According to ωB97X-D3(BJ), the activated complex through which Hf(C<sub>2</sub>H<sub>5</sub>)Cl<sub>3</sub> and Zn(C<sub>2</sub>H<sub>5</sub>)<sub>2</sub> exchange ligands in the gas phase to form Hf(C<sub>2</sub>H<sub>5</sub>)<sub>2</sub>Cl<sub>2</sub> and Zn(C<sub>2</sub>H<sub>5</sub>)Cl (singlet reaction channel) has a Zn-Cl distance (forming bond) of 2.33 Å and a Mayer's bond order for the nascent zinc-chlorine bond of 0.57.